At the r²SCAN level, tetragonal TaNbRu2 (space group P4/mmm) (remark: without LO-TO splitting) shows a highest zone-center phonon of 209 cm-1.